Calculated properties

Compound; Symmetry; System; Functional; Remark; Result
HfZrO₄; Pc; scandium replacing hafnium next to a vacant oxygen site, polar orthorhombic phase, Hf and Zr in alternate (001) planes, charge 0, spin 1/2, on the O site with 2 Hf and 1 Zr at a mean 2.11 Å, about C1 symmetry, nucleus: Zr with 7 O at 2.04 to 2.28 Å, 3.54 Å from the atom with the most spin; DD-PBE0 on HSE06 geometries; "the isotropic part is numerically unsure by about 3 MHz; the isotropic part lacks core polarization"; isotropic ⁹¹Zr HFCC -11.8 MHz
wurtzite AlN; -; beryllium replacing aluminum next to magnesium replacing aluminum, charge -1, spin 1/2, about Cs symmetry, nucleus: Al with 4 N at 1.87 to 1.90 Å, 1.9 Å from the atom with the most spin, mean of 2 alike; PBEsol on HSE06 geometries; -; "²⁷Al C_Q 3.17 MHz; site spin magnetisation (Voronoi-cell integration) 0.000 electrons"
decomposition of adsorbed CH₃CO to adsorbed CH₃ and adsorbed CO on Rh(111) with 11.9 preadsorbed O atoms per nm²; -; surface cell area 1.01 nm²; harmonic transition-state theory on RPBE//rev-vdW-DF2; -; "lg(k_fwd/s⁻¹) at 200 °C -1.5; lg(k_fwd/s⁻¹) at 300 °C 1.0; lg(k_fwd/s⁻¹) at 400 °C 2.8; log10 of the reverse rate coefficient in s⁻¹ per surface site at 300 °C, for unit coverages of the reacting species -3.3"
an extra Mo atom in amorphous Y2O3; -; Fermi level at mid-gap; PBEsol on r2SCAN geometries; "not checked against measurements; a learned potential made the glass; this method may prefer other sites"; stable charge state q 4 e
Cu2O; Pn-3m; Zn on Cu's site next to interstitial H, charge 0, C1 but nearly Cs symmetry, local vibrational mode: the 3rd highest of 3, in a phonon gap; HSE06 at r2SCAN's lattice; "its lab check passed, but had no case like this; the structure may be metastable in r2SCAN; may lie within the host's longitudinal optical band"; harmonic vibrational frequency 421 cm^-1
wurtzite GaN; -; manganese replacing gallium next to sulfur replacing nitrogen, spin-polarized, total moment 4 μB at charge state +1 and 5 μB at charge state 0, not the lowest-energy structure but a metastable one at charge state +1; DD-r2SCAN; "the carrier changes its orbital on the way; from an extrapolated curve; such barriers missed their lab check, and real ones can be far lower"; hole capture barrier E_b (classical, CCD, initial charge state q = 0) 0.17 eV
Si₂N₂O; Cmc2₁; aluminum replacing silicon next to aluminum replacing silicon, charge -1, spin 1/2, about C1 symmetry, nucleus: Al with 1 O at 1.70 Å and 3 N at 1.81 to 1.88 Å, part of the defect, 1.88 Å from the atom with the most spin; DD-PBE0 on HSE06 geometries; the isotropic part lacks core polarization; "²⁷Al Fermi contact coupling A_iso -24.5 MHz; ²⁷Al anisotropic hyperfine constant b (A∥ = a + 2b) 0.78 MHz"
amorphous Ga-Zn-O with Ga:Zn = 1:1; -; "O atom (bonded to 3 Ga; 3.50 Å from the defect) at an O vacancy holding one H (charge -1; as H on metal; the missing O was bonded to 1 Ga and 2 Zn; nearest metals Zn at 1.5 Å, Zn at 2.1 Å, Ga at 2.7 Å, Ga at 2.9 Å and Ga at 3.4 Å)"; DFT (r2SCAN); "such values missed their lab check; a learned potential made the glass; metals trap two of the electrons"; "¹⁷O quadrupole coupling C_Q (eQV_zz/h) 5.27 MHz; electric-field-gradient (EFG) asymmetry η 0.24"
beta-Ga2O3; C2/m; Pt on Ga's site, charge 0, spin 1/2, on the Ga site with 6 O at a mean 2.00 Å, about C1 symmetry, nucleus: Pt with 6 O at 2.01 to 2.29 Å, part of the defect and with the most spin; r2SCAN on HSE06 geometries; -; site spin magnetisation (Voronoi-cell integration) 0.615 electrons
the reaction MoF5* → MoF4* + F* on Si-terminated Mo3Si(110) precovered with 17.7 Mo per nm²; -; 1.35 nm² cell; rev-vdW-DF2; "this method missed its lab check on clean surfaces' barriers; the clean surface's value is doubtful; further bonds break past the saddle"; transition-state energy relative to that on the clean surface, both referenced to the gas phase -3.07 eV
2H-MoS₂; -; nitrogen replacing sulfur next to titanium replacing molybdenum, 2H phase, experimental lattice parameters, -1 charge state, Cs symmetry; RPBE; -; length of the defect's N-Ti bond 1.977 Å
IrO₂; P4₂/mnm; manganese interstitial defect; optB86b-vdW on r2SCAN geometries; not checked against measurements; Mn defect formation energy (reference: elemental bulk Mn) 1.51 eV
atomic Al adsorbed on Ru(0001) precovered with 13.2 Al per nm²; -; 1.59 nm² cell; r2SCAN+rVV10//rev-vdW-DF2; "the same calculation in rev-vdW-DF2 missed its lab check on clean surfaces; the surface itself rearranges; the search may have missed a lower arrangement of the layer; the clean surface's cell may differ in width"; ΔΔE_ads vs. clean surface (positive = weaker binding) -0.18 eV
zinc-blende GaAs; -; selenium replacing arsenic next to a hydrogen interstitial defect, in the q = 0 charge state; DFT (r2SCAN); -; "Ga Bader charge (one atom, 0.8 Å from the defect center) 0.74 e; mean QTAIM charge q(As) of 3 atoms 2.5 Å from the centre of the defect -0.67 e; mean QTAIM charge q(Ga) of 3 atoms 4.0 Å from the centre of the defect 0.70 e; mean QTAIM charge q(Ga) of 3 atoms 4.1 Å from the centre of the defect 0.73 e; mean QTAIM charge q(As) of 4 atoms 4.7 Å from the centre of the defect -0.65 e"
rearranged bare β-Si₃N₄(0001) after HF adsorption to a coverage of 6.0 nm⁻²; -; 1.50 nm² surface cell; r2SCAN+rVV10; "a rebuilt layer, which a real surface needn't reach; from a provisional projection"; "avg. ICOHP (Si–N back bonds, intact), before modification, surface Si binding 1 added F -8.46 eV; avg. ICOHP (Si–N back bonds, intact), after modification, surface Si bound to 1 added F -8.39 eV"
bare, unpassivated (110) NiAl; -; "C atom (bonded to 3 H and N; one of 8 alike) of intact adsorbed Zr(NMe2)4, adsorption density 1.08 nm⁻²"; RPBE ΔSCF on r2SCAN+rVV10 geometries; not checked against measurements; core-level C 1s binding-energy shift (relative to C bonded to 3 H and N in gaseous Zr(NMe2)4, a mean over 8 such atoms, after adding the adsorbate-free surface's work function) -0.87 eV
HfO₂:Gd (Pca2₁, 6.25% cation-site substitution, 1.56% of O sites vacant for charge balance); -; (111) film, biaxial strain ε = +3%, one Hf₃₀Gd₂O₆₃ quasirandom cell, lowest-lying unconstrained +P to −P path found, 32 f.u.; r2SCAN+rVV10; 4f levels left out; "volume per cation site (TS) 34.48 Å^3; calculated VBM–CBM gap (at the transition state) 4.04 eV"
initially bare TiN(100), then modified (N replaced by 2 O: 8.4 per nm²); -; recoil ejection of TiO from the surface, kick along the outward normal to the group TiO as a whole with ligands that it shared with its neighbours, which has 3 Ti-O and 1 O-Ti bonds to the surface and whose Ti lies 0.61 Å below the highest atom, 0.71 nm² cell at 0 K; DFT (r2SCAN); not checked against measurements; neutral TiO removal energy at frozen geometry 13.28 eV
gaseous MoF4Cl2; -; name: dichlorotetrafluoromolybdenum; binary-encounter-Bethe (BEB) theory on G0W0 levels//ωB97X-D3(BJ); not checked against measurements; "total electron ionization (EI) cross-section maximum 15.0 Å²; peak position of the electron-impact ionization cross section 93 eV"
4H-SiC; P6₃mc; carbon-on-silicon antisite defect next to vanadium replacing silicon, 4H polytype, charge -1, spin 1, on the quasi-cubic site of Si and the quasi-cubic site of Si, about C1 symmetry, nucleus: Si with 4 C at 1.83 to 1.90 Å, 3.11 Å from the atom with the most spin; PBEsol on HSE06 geometries; the isotropic part lacks core polarization; "isotropic ²⁹Si hyperfine parameter A_iso -21.0 MHz; ²⁹Si anisotropic hyperfine parameter b (with A∥ = a + 2b) -0.85 MHz"
In substituting for W in amorphous Ru₄₆W₂₈N₂₆; -; site-averaged; PBEsol on r2SCAN geometries; "not checked against measurements; a learned potential made the glass; some hops end in hardly any well; only 2 sites gave a value; sites were chosen for an easy hop of the host's atom"; energy barrier for hopping into an adjacent W vacancy 1.75 eV
amorphous In-Ga oxide (In:Ga = 2:1); -; O atom (bonded to 4 In at 2.07 to 2.39 Å), defect-free, quenched sample 8; r2SCAN with semicore states; "such values missed their lab check; a learned potential made the glass"; ¹⁷O quadrupole coupling C_Q (eQV_zz/h) 1.00 MHz
a-InGaZnO (In:Ga:Zn = 3:1:1); -; "O atom (bonded to 1 In and 2 Ga; 3.95 Å from the defect) at an O vacancy with one H 2.2 Å away (charge -1; as H on metal; the missing O was bonded to 4 In; the metals nearest to the vacant site are In at 1.8 Å, In at 2.0 Å, In at 2.4 Å, In at 2.6 Å and In at 3.7 Å)"; HSE06 on r2SCAN geometries; "such values missed their lab check; a learned potential made the glass; it may ionize in a larger cell; metals trap two of the electrons, and in HSE06 such forms are almost never as stable as charge +1"; ¹⁷O quadrupole coupling C_Q (eQV_zz/h) 5.18 MHz
otherwise H-covered Si0.75Ge0.25(001)-2×1; -; band of the symmetric Si-H stretch of SiH3 bonded to Si (2 modes per cell) at the reacting site after the step Si2H6(g) → SiH3* + SiH3* (at the two atoms of one dimer (bare Si and bare Si)), 2.4 nm² cell; DFT-PBEsol; the product may have lower forms; mean internuclear distance r of the bonds taking part in the stretch 1.501 Å
Ge(111):H (1 H per top Ge); -; "etch step (*Ge)2GeF2 + HF(g) + HF(g) → (*Ge)GeF3 + *GeH + HF(g) (HF breaking the Ge-Ge back bond, with a second HF as the proton's relay; once the site has reacted with 1 HF), 1.25 nm² surface cell"; RPBE//r2SCAN+rVV10; not checked against measurements; "co-adsorption energy of the two reactant molecules (negative if bound) -0.39 eV; ΔE (separated reactants → separated products) 0.25 eV; relative energy of the adsorbed product state (separated reactants = 0) 0.16 eV; desorption energy of the gas-phase product 0.09 eV"
OsAl; Pm-3m; Na on Os's site, rich limits set by the pure elements or spontaneous vacancies, ignoring other compounds; PBEsol on r2SCAN geometries; not checked against measurements; "heat of solution of bulk sodium at the Os-rich limit 2.28 eV; heat of solution of bulk sodium at the Al-rich limit 1.58 eV"
Ni₂Al₃; P-3m1; carbon diffusing interstitially, slowest axis ∥ [001]; r2SCAN+rVV10 + harmonic transition-state theory on rescaled r2SCAN geometries and vibrations; not checked against measurements; "log10 diffusivity (m²/s, T = 100 °C) -18.8; log10 diffusivity (m²/s, T = 400 °C) -13.4; log10 diffusivity (m²/s, T = 800 °C) -10.9; common logarithm of the diffusion frequency factor D₀ in m²/s at 400 °C -6.6"
polar orthorhombic HfO₂; Pca2₁; aluminum replacing hafnium next to titanium replacing hafnium, charge 0, spin 1/2, about C1 symmetry, nucleus: Hf with 7 O at 2.06 to 2.32 Å, 3.54 Å from the atom with the most spin; DD-PBE0 on HSE06 geometries; "a lower, rearranged state exists; the electron may be partly the host's own"; site spin magnetisation (Voronoi-cell integration) -0.001 electrons
m-ZrO₂; -; fluorine replacing oxygen next to niobium replacing zirconium, charge 0, spin 1, on the O site with 3 Zr at a mean 2.09 Å, about C1 symmetry, nucleus: Zr with 7 O at 2.06 to 2.27 Å, 3.38 Å from the atom with the most spin; DD-PBE0 on HSE06 geometries; "hardly checked against measurements for such a metal; the isotropic part lacks core polarization"; ⁹¹Zr dipolar hyperfine term T (A∥ = a_iso + 2T) 0.24 MHz
aqueous-phase scission of the silicon–oxygen bond in Si(OH)₂F-OSiH₃ (a molecular model for SiO₂) by HF; -; 6 added explicit waters, c(etchant) = 1 mol/L, along the associative path; LC-ωPBE-D3(BJ)/SMD//B3LYP-D4; this method missed its lab check; Gibbs free energy of the product complex relative to the separated reactants at 25 °C 25.4 kJ mol⁻¹
interstitial F in amorphous In-Ga-Zn oxide (In:Ga:Zn = 1:3:2); -; charge -1, as a fluoride ion, with F bonded to Ga at 1.97 Å, Ga at 2.20 Å; DFT (r2SCAN); a learned potential made the glass; "harmonic frequency of the defect's highest localized mode with the host clamped 330 cm^-1; Bader partial charge on that fluorine -0.81 e"
stibnite (Sb₂S₃); -; sodium interstitial defect, at the chemical-potential limit giving the lowest formation energy, Δμ(Na) = -2.19 eV (elemental reference); r2SCAN+rVV10 with HSE06 band edges; "a lower state may be missing; not checked against measurements"; "formation energy (charge +1, Fermi level at VBM) -0.04 eV; defect formation energy at mid-gap 0.87 eV"